Crystal, Space group, Method, Remark, ν_LO(Γ) [cm⁻¹], expt.
rock-salt cobaltous oxide, -, revPBE, "the mean of the levels into which its lower symmetry splits it; the same as its TO mode, since it is a metal in this method", 327, "zone-centre LO phonon = 552 cm⁻¹ (rock-salt, 298 K, IR reflectance)"
Sc3CrO6, R-3, HSE06+D3, the highest of several in any direction, 770, -
scheelite-type lead molybdenum oxide, -, HSE06 hybrid DFT, the highest of several in any direction, 921, -
orthorhombic potassium triniobate (KNb3O8), Cmcm, BLYP, the highest of several in any direction, 947, -
calcite-type iron(III) borate, R-3c, r2SCAN+D4, the highest of several in any direction; with HSE06's ε∞, 1393, -
rock-salt EuSe, Fm-3m, revPBE+D3, "the same as its TO mode, since it is a metal in this method", 151, zone-centre LO phonon = 182 cm⁻¹ (face centered cubic)
pyrochlore yttrium dititanate, Fd-3m, HSE06+D3, the highest of several, 767, -
rock-salt niobium(IV) carbide, -, revTPSS, "the same as its TO mode, since it is a metal in this method", 547, -
orthorhombic silver tungsten oxide (Ag2WO4), Pnn2, BLYP, the highest of several in any direction, 850, -
wurtzite BeO, P63mc, DFT (PBEsol), the highest of several in any direction, 1083, "zone-centre LO phonon = 1095 cm⁻¹ (wurtzite (bromellite), A1)"
bismuthinite (bismuth trisulfide), Pnma, revPBE, it relaxed far from the starting structure; the highest of several in any direction, 296, -
scheelite-type barium molybdate(VI), -, r2SCAN+D4, the highest of several in any direction, 915, -
β-triniobium octabromide, -, r2SCAN+D3, the highest of several in any direction; with HSE06's ε∞, 302, -
zircon-type thulium(III) phosphate, -, r2SCAN+D4, the highest of several in any direction, 1200, -
cubic rubidium cobalt trifluoride (RbCoF3), Pm-3m, DFT (PBEsol), the highest of several, 446, -
elpasolite caesium silver bismuth bromide, -, RPBE, the highest of several, 147, -
pyrophanite (manganese metatitanate), R-3, PBE0, the highest of several in any direction, 771, -
monoclinic gallium monotelluride, -, r2SCAN meta-GGA, the highest of several in any direction, 274, -
NaNO2, Imm2, r2SCANh, the highest of several in any direction, 1437, -
matlockite-type bismuthyl iodide, -, r2SCAN+rVV10, the highest of several in any direction, 498, -
ZnCo2O4, Fd-3m, HSE06+D3, the highest of several, 764, -
cubic neodymium zirconium oxide (Nd2Zr2O7), Fd-3m, PBE0, the highest of several, 678, -
alpha-KHF2, I4/mcm, r2SCAN meta-GGA, the highest of several in any direction, 1697, -
cubic perovskite potassium trifluoromagnesate, -, HSE06+D3, the highest of several, 576, -
cubic tricobalt tetraoxide (Co3O4), Fd-3m, BLYP, the highest of several, 572, -
1T-zirconium disulphide, P-3m1, r2SCAN0, the highest of several in any direction, 366, -
hexagonal barium manganese trioxide (BaMnO3), P63mc, DFT (PBEsol), the highest of several in any direction, 678, -
ZrS3, P21/m, revPBE, the highest of several in any direction, 525, -
rutile magnesium difluoride, -, r2SCAN meta-GGA, the highest of several in any direction, 628, -
rock-salt chromium(III) nitride, Fm-3m, DFT-LDA, "the same as its TO mode, since it is a metal in this method", 322, -
huebnerite manganese tungsten oxide, -, revPBE, the highest of several in any direction, 804, -
xenotime erbium(III) phosphate, -, DFT (PBE), the highest of several in any direction, 1141, -